Simulation summary

At the ωB97M-V//ωB97X-D3(BJ) level, gaseous TaH2F (name: fluorodihydridotantalum) (remark: a ground state's spin is unsure) shows a negative-ion energy change on relaxing from the neutral's geometry of -0.13 eV.
At the optB88-vdW//rev-vdW-DF2 level, the reaction Mo(C6H6)2* → Mo(C6H6)* + C6H6* on Mo(110) precovered with 11.4 H per nm² (1.75 nm² cell) (remark: the same calculation in rev-vdW-DF2 missed its lab check on clean surfaces' barriers; any barrier to entering the layer is left out; DFT didn't follow the whole path) shows an E_a,app (from the gas-phase reactant) of -0.46 eV.
According to r2SCAN+rVV10, SiCl₄ adsorbed on AlN(10-10) carrying a single NH₂ on every top-layer Al and a single H on every top-layer N (intact molecule, surface coverage 1.08 nm^-2) has a net QTAIM charge of the adsorbate of -0.07 e and a shift in the local vacuum level above the surface upon adsorption of 2.50 eV.
At the PBEsol level, a 5-atom W cluster on Cu(100) (lowest form found, unreacted with the surface) (remark: the same calculation in r2SCAN+rVV10 missed its lab check; rests on an intact structure that is metastable against reacting with the surface) shows an energy released per atom when isolated adatoms aggregate into the cluster (positive if exothermic) of 2.68 eV, an energy required to detach a single atom from the cluster onto the bare surface as an isolated adatom of 2.91 eV, an excess energy per atom relative to the bulk metal of 2.31 eV, a binding energy per atom relative to free atoms (positive = bound) of 6.83 eV and an energy required to break up into separate 3- and 2-atom clusters on the surface of 3.04 eV.
According to r2SCAN, ZB GaN containing 33.3% calcium and 16.7% tantalum (cation basis) (σ = 0, single SQS configuration, Ga₂₄Ca₁₆Ta₈N₄₈) (remark: not checked against measurements) has a unit-cell parameter a of 4.809 Å.
At the r2SCAN level, charge-compensated Ba-doped tetragonal HfO₂ (P42/nmc) with Ba on 9.38% of cation sites and vacancies on 4.69% of O sites (σ = 0, single SQS configuration, Hf₂₉Ba₃O₆₁) (remark: not checked against measurements; the tetragonal cell is distorted, and is tetragonal only on average) shows a calculated VBM–CBM gap (counting any defect levels) of 4.68 eV.
According to r2SCAN+rVV10//rev-vdW-DF2, the dissociation of adsorbed BO into B and O adatoms on Si-terminated PtSi(011) (lattice constants b < a < c) (remark: not checked against measurements; the surface itself rearranges) has a ΔE of reaction with adsorbates at infinite separation of 1.47 eV.
According to r2SCAN+rVV10, WF6 adsorbed on TiN(111), with a full layer of NH in the places of the next N (coverage 1.08 per nm², intact) (remark: not checked against measurements; an idealized termination) has a binding energy to the surface (negative if bound) of -1.23 eV.